Q: What does LDA give for Cs2Na3LiAsP (Pm, #6)?
A: The effective mass of electrons is 0.12 mₑ.

Q: What does GGA-PBEsol give for K2AgSbO4 (I-4, #82) (+1% biaxial strain in the (001) plane) (remark: doubtful)?
A: The orientationally averaged electronic relative permittivity ε_r,∞ is 3.924 and the static refractive index n(0) averaged over directions is 1.981.

Task: estimate the r²SCAN result for TiRuNiAl (P4mm).
Answer: volume 13.3 Å³/atom

Q: What does r²SCAN+D4 give for strontium peroxide (Cmcm, #63) (-2% uniaxial strain along [100])?
A: The total (electronic + ionic) dielectric constant is 6.5.

Task: estimate the PET-OMat-S (machine-learned potential) result for AuGaTeSe (I212121, #24) (remark: doubtful: the cell and its end members may not have kept one structure).
Answer: alloy formation enthalpy from the I-42d parent compounds AuGaTe2 and AuGaSe2 13.11 meV/atom

Q: What does GGA-PBEsol give for Ta2Hf2MoP5 (P-6m2, #187) (on the lattice of Ta2Nb2MoP5)?
A: The room-temperature resistivity is 75.5 μΩ-cm.

Q: What does GGA-PBEsol give for ZnAlInO4 (Imma, #74)?
A: The shear sound speed (polycrystalline) is 3.673 km/s and the elastic-constant Debye temperature T_D is 547.9 K.

Q: What does GGA-PBEsol give for SrZn2PbTeSe3 (Pm)?
A: The effective mass of electrons is 0.24 mₑ.